orthorhombic ordered SrTe0.25Se0.75 (No. 47) was studied in r2SCAN+D3(BJ), where its low-frequency dielectric constant equals 10.7.